{"compound": "oxygen interstitial (O_i) in a-In-Ga-Zn-O with In:Ga:Zn = 10:1:1", "system": "site hosting a peroxo group at defect charge 0, one O having In neighbors at 2.23 and 2.25 Å, its partner Zn at 1.97 Å and In at 2.26 and 2.41 Å", "method": "HSE06 (relaxed in HSE06)", "remark": "a learned potential made the glass; not checked against measurements, and a related check on crystals missed; one site in one model", "(-/2-) level's depth below the conduction band minimum [eV]": 0.72}
{"compound": "A-La2O3", "system": "substitutional yttrium on the lanthanum site next to substitutional yttrium on the lanthanum site (Y_La–Y_La), charge +1, spin 1/2, about Cs symmetry, nucleus: La with 7 O at 2.36 to 2.69 Å, 2.64 Å from the atom with the most spin", "method": "PBEsol on HSE06 geometries", "spin density integrated over the atom's Voronoi cell [electrons]": -0.005}